Crystal, Space group, Method, Result
SrCaZnP₂, "Cmc2₁, no. 36", DFT-HSE06, hole density-of-states effective mass (HSE06) 0.60 m₀; density of states effective mass for electrons m_de with the HSE06 hybrid functional 1.34 m₀; hole Fermi surface complexity factor (HSE06) 1.7; minimum effective mass of holes over all directions at the HSE06 level 0.18 m₀; m_h* in the heaviest direction (HSE06) 1.27 m₀; minimum vertical separation between the two highest valence bands near the VBM (HSE06) 0.30 eV
rhombohedral GeSe, R3m, DFT-HSE06, hole density-of-states effective mass (HSE06) 1.42 m₀; hole Fermi surface complexity factor (HSE06) 13.3; minimum effective mass of holes over all directions at the HSE06 level 0.20 m₀; m_h* in the heaviest direction (HSE06) 0.53 m₀; minimum vertical separation between the two highest valence bands near the VBM (HSE06) 2.18 eV; assured p-type complexity factor at the HSE06 level 13.2